compound, case, theory, remark, C_Q (e²qQ/h) of ¹⁷O [MHz]
low-density amorphous InGaZnO4 (4.75 g/cm³), "O atom (bonded to 2 Ga and 1 Zn; 3.38 Å from the defect) at an O vacancy holding one H (charge +1; as H on metal; the missing O was bonded to 3 In; nearest metals In at 2.0 Å, In at 2.2 Å, In at 2.3 Å, Ga at 3.2 Å and Zn at 3.6 Å)", LAK on r2SCAN geometries, such values missed their lab check; a learned potential made the glass, 5.27